Computed values

1. 2H-WTe$_{2}$, two-dimensional (2D) nanosheet, 2-layer-thick film: revTPSS hole mass (harmonic mean over directions) 0.421 m_e
2. r-BN (R3m), sheet, 2 layers: non-SCC DFTB+LJ (tight binding) hole mass (harmonic mean over directions) 0.641 m_e